{"compound": "CuAl2Se4", "space_group": "I-42m", "method": "r2SCAN+rVV10", "magnetic moment per atom [Bohr magnetons per atom]": 0.0}
{"compound": "Hf5Bi4", "space_group": "P63/mcm", "method": "r2SCAN+rVV10", "magnetic moment per atom [Bohr magnetons per atom]": 0.0}
{"compound": "ordered Mg1.5Zn0.5Ag3", "space_group": "P21/m", "method": "r2SCAN", "magnetic moment per atom [Bohr magnetons per atom]": 0.0}
{"compound": "Ra10(PO4)6S", "space_group": "P-3", "method": "r2SCAN", "magnetic moment per atom [Bohr magnetons per atom]": 0.0}
{"compound": "L10 NiPt", "space_group": "P4/mmm", "method": "r2SCAN+rVV10", "magnetic moment per atom [Bohr magnetons per atom]": 0.6, "experiment": "NiPt (disordered, Fm-3m): saturation moment per atom 0.25 μB (disordered, vibrating sample magnetometer)"}
{"compound": "samarium gallium oxide Sm3GaO6", "space_group": "Cmc21", "method": "r2SCAN", "remark": "4f moments left out", "magnetic moment per atom [Bohr magnetons per atom]": 0.0}
{"compound": "barium lanthanum oxide Ba4LaO5", "space_group": "I4/m", "method": "r2SCAN", "magnetic moment per atom [Bohr magnetons per atom]": 0.0}
{"compound": "CCl2F2", "space_group": "Fdd2", "method": "r2SCAN+D4", "magnetic moment per atom [Bohr magnetons per atom]": 0.0}
{"compound": "ordered CdTe0.25Se0.75", "space_group": "P-43m", "method": "r2SCAN+rVV10", "magnetic moment per atom [Bohr magnetons per atom]": 0.0}
{"compound": "Nb2VC2", "space_group": "C2/m", "method": "r2SCAN", "magnetic moment per atom [Bohr magnetons per atom]": 0.0}
{"compound": "MgAl10O16", "space_group": "R3m", "method": "r2SCAN", "magnetic moment per atom [Bohr magnetons per atom]": 0.0}
{"compound": "Sn3Se4", "space_group": "R-3m", "method": "HSE06+D3", "magnetic moment per atom [Bohr magnetons per atom]": 0.0}
{"compound": "Ba4Ti3O10", "space_group": "Fmm2", "method": "r2SCANh", "magnetic moment per atom [Bohr magnetons per atom]": 0.0}
{"compound": "PbMn2O6", "space_group": "P-31m", "method": "r2SCAN", "magnetic moment per atom [Bohr magnetons per atom]": 0.0}
{"compound": "CdMoTeO6", "space_group": "P-421m", "method": "r2SCAN", "magnetic moment per atom [Bohr magnetons per atom]": 0.0}
{"compound": "chalcopyrite AgAlS2", "method": "r2SCANh", "magnetic moment per atom [Bohr magnetons per atom]": 0.0}
{"compound": "potassium ruthenium oxide K4RuO5", "space_group": "C2", "method": "r2SCAN", "magnetic moment per atom [Bohr magnetons per atom]": 0.0}
{"compound": "SbTe2", "space_group": "P-3m1", "method": "r2SCAN+rVV10", "magnetic moment per atom [Bohr magnetons per atom]": 0.0}
{"compound": "holmium scandium selenide Ho2Sc3Se6", "space_group": "C2/m", "method": "r2SCAN+rVV10", "remark": "4f moments left out", "magnetic moment per atom [Bohr magnetons per atom]": 0.0}
{"compound": "Pb(OH)Br", "space_group": "C2/m", "method": "r2SCAN+rVV10", "magnetic moment per atom [Bohr magnetons per atom]": 0.0}
{"compound": "La2MnPd9 intermetallic", "space_group": "P4/mmm", "method": "r2SCAN", "remark": "the magnetic order is undecided", "magnetic moment per atom [Bohr magnetons per atom]": 0.0}
{"compound": "MgRhSb", "space_group": "F-43m", "method": "r2SCAN", "magnetic moment per atom [Bohr magnetons per atom]": 0.0}
{"compound": "AlSiCN", "space_group": "P3m1", "method": "r2SCAN+rVV10", "magnetic moment per atom [Bohr magnetons per atom]": 0.0}
{"compound": "MgIn2GeN4", "space_group": "I-42m", "method": "r2SCAN+rVV10", "magnetic moment per atom [Bohr magnetons per atom]": 0.0}
{"compound": "magnesium molybdenum oxide MgMo2O6", "space_group": "P21/c", "method": "HSE06", "magnetic moment per atom [Bohr magnetons per atom]": 0.0}
{"compound": "scandium thallium oxide Sc10Tl4O3", "space_group": "I4/mmm", "method": "r2SCAN", "magnetic moment per atom [Bohr magnetons per atom]": 0.0}
{"compound": "holmium tungsten boride HoWB4", "space_group": "Pbam", "method": "r2SCAN", "remark": "4f moments left out", "magnetic moment per atom [Bohr magnetons per atom]": 0.0}
{"compound": "LiSiB", "space_group": "P63mc", "method": "r2SCAN+rVV10", "magnetic moment per atom [Bohr magnetons per atom]": 0.0}
{"compound": "SrCa3O4", "space_group": "Pm-3m", "method": "r2SCAN0", "magnetic moment per atom [Bohr magnetons per atom]": 0.0}
{"compound": "BaAgGa", "space_group": "P213", "method": "r2SCAN", "magnetic moment per atom [Bohr magnetons per atom]": 0.0}
{"compound": "Ag3SbS4", "space_group": "Pmn21", "method": "r2SCAN+rVV10", "magnetic moment per atom [Bohr magnetons per atom]": 0.0}
{"compound": "Y3GeN2", "space_group": "P63/mmc", "method": "r2SCAN+D4", "magnetic moment per atom [Bohr magnetons per atom]": 0.0}